Simulation summary

Compound & Space group & Case & Functional & Result \\
\hline
CdMgBr2I2 & Pmm2 & +3.6% shear strain between [010] and [001] & PET-OMat-S+D3(BJ) (machine-learned potential) & energy relative to the unstrained cell 1.036 meV/atom; shear stress 0.252 GPa \\
rhombohedral Co$_3$SeSn$_2$Te & #160 & -4.5% biaxial strain in the (10-10) plane & PET-OMat-S (machine-learned potential) & energy relative to the unstrained cell 40.30 meV/atom; mean in-plane stress, positive in tension -8.758 GPa \\